According to PBEsol, an ultrathin sheet of Ba4Cl4P4Sn3Zr (remark: doubtful: the cell and its end members may not have kept one structure) has a mixing energy relative to isostructural BaSnPCl and BaZrPCl sheets of 15.28 meV/atom.